DFT results

We ran transition-state theory on HSE06-D3(BJ)//r²SCAN+rVV10 on the reaction C4H10O3P* + H2 → BuPO3H2 + H* at a full inhibitor layer of butylphosphonic acid (bound by BuPO3H2 + OH* → PC4H10O3* + H2O; 4.7 per nm²) on amorphous Ta2O5 with 4.7 OH/nm² (1.27 nm² supercell, gas pressure 10 Pa) (remark: r2SCAN+rVV10 missed its lab check on layers' densities and losses; one patch of a glass that a learned potential made; the reference surface relaxed to a lower form; the slab has a lower form) and found that its activation energy for reaction out of the adsorbed state from the Arrhenius equation at 250 °C is 0.86 eV, its log10(k/s⁻¹) from the adsorbed state at 250 °C is 3.0, its log10(k_rev/s⁻¹) at 250 °C is 12.4, its Arrhenius activation energy of the gaseous product's desorption step, 250 °C is 1.91 eV, its log10 of the desorption rate constant of the gaseous product in s⁻¹ at 250 °C is 3.0 and its decadic logarithm of the reaction probability per incident molecule at 250 °C is -19.1.
We ran transition-state theory on ωB97M-V//r²SCAN+rVV10 on the reaction O-H* + Hf(NMe2)4 → O-Hf(NMe2)3* + HNMe2 (Hf(NMe2)4 = tetrakis(dimethylamido)hafnium) at a full inhibitor layer of trimethoxy(phenyl)silane (bound by SiPh(OMe)3 + H* → SiC8H11O2* + CH4O; 2.1 per nm²) on amorphous SiO2 with 4.1 OH/nm² (1.45 nm² supercell, gas pressure 10 Pa) (remark: not checked against measurements; one patch of a glass that a learned potential made; the slab has a lower form; the top may be a constrained point on the way into the layer; with estimated vibrations) and found that its activation energy for reaction out of the adsorbed state from the Arrhenius equation at 250 °C is 0.44 eV, its log10(k/s⁻¹) from the adsorbed state at 250 °C is 4.1, its log10(k_rev/s⁻¹) at 250 °C is 0.3 and its decadic logarithm of the reaction probability per incident molecule at 250 °C is -7.1.